Simulation summary

Q: What does r²SCAN give for antiperovskite Co3InN?
A: The average vibrational frequency of the cobalt atoms is 203 cm^-1, the average vibrational frequency of the indium atoms is 146 cm^-1 and the average vibrational frequency of the nitrogen atoms is 534 cm^-1.

Q: What does r²SCAN with HSE06 band edges give for interstitial O in diamond cubic Si [Fd-3m] (in the growth that favours it most) (remark: further charges may be stable)?
A: The defect formation energy ΔHD,q (q = 0, EF = EV) is 1.73 eV.

Task: estimate the HSE06 result for orthorhombic CsCeSeF2 [No. 63].
Answer: calculated minimum direct band gap 2.04 eV

Q: What does r²SCAN give for the Mössbauer signal from 193Ir nuclei in monoclinic Zr2IrAs [No. 11]?
A: The Ir Mössbauer ΔEQ is -2.69 mm/s, the electric field gradient Vzz at Ir is -16.2 ×10²¹ V/m² and the asymmetry parameter η of the Ir EFG tensor is 0.70.

Task: estimate the r²SCAN + SOC result for tetragonal FePd9Cu2 [No. 123].
Answer: orbital moment μL of Fe for spins parallel to the c axis 0.063 μB and orbital contribution to the Fe magnetic moment with spins oriented along the a axis 0.062 μB

Q: What does r²SCAN + SOC give for tetragonal CrCo3Ni4 [No. 139]?
A: The magnetocrystalline anisotropy constant is -0.0002 MJ/m³ and the magnetic anisotropy energy (MAE) is 0.00 meV per magnetic atom.

Q: What does r²SCAN + SOC give for tetragonal Cr3RuRh2 [No. 123]?
A: The magnetocrystalline anisotropy constant is -0.13 MJ/m³ and the magnetic anisotropy energy (MAE) is -0.021 meV per magnetic atom.

Q: What does r²SCAN + SOC give for orthorhombic Sr4AsNTe [No. 63] (remark: The undoped crystal's own electrons and holes change the coefficient by 10 μV/K or more up to 10¹⁹ per cm³ at 900 K, and the second set's often at heavier doping and lower temperature too. Those values hang on the gap, and on giving electrons and holes the same relaxation time. r2SCAN usually makes a gap too narrow. HSE06 gives these bands a gap of 1.13 eV)?
A: The ni at 300 K is 2.7e+13 per cm³.